{"formula": "the gas-phase silylation NbCl5 + SiH2Cl2 → Nb(SiHCl2)Cl4 + HCl", "xc": "transition-state theory with Eckart tunneling on PW6B95-D3(BJ)//ωB97X-D3(BJ)", "remark": "not checked against measurements", "log₁₀ of the second-order rate constant (cm³ molecule⁻¹ s⁻¹) in the infinite-pressure limit at 100 °C": -30.8, "log₁₀ of the second-order rate constant (cm³ molecule⁻¹ s⁻¹) in the infinite-pressure limit at 200 °C": -27.4, "log₁₀ of the second-order rate constant (cm³ molecule⁻¹ s⁻¹) in the infinite-pressure limit at 300 °C": -25.1, "log₁₀ of the second-order rate constant (cm³ molecule⁻¹ s⁻¹) in the infinite-pressure limit at 400 °C": -23.5}
{"formula": "gas-phase addition reaction of WO2Cl2 with H2 giving W(OH)2Cl2", "xc": "transition-state theory with Eckart tunneling on PBE0-D3(BJ)//ωB97X-D3(BJ)", "remark": "not checked against measurements; needs a change of spin, so may be far slower; may be far slower at low pressure; a path in another spin may be far faster; strong spin-orbit coupling is left out", "log10 of the high-pressure rate constant k∞ (cm³ molecule⁻¹ s⁻¹) on the singlet potential energy surface at T = 100 °C": -42.5, "log10 of the high-pressure rate constant k∞ (cm³ molecule⁻¹ s⁻¹) on the singlet potential energy surface at T = 200 °C": -37.0, "log10 of the high-pressure rate constant k∞ (cm³ molecule⁻¹ s⁻¹) on the singlet potential energy surface at T = 300 °C": -33.0, "log10 of the high-pressure rate constant k∞ (cm³ molecule⁻¹ s⁻¹) on the singlet potential energy surface at T = 400 °C": -30.0}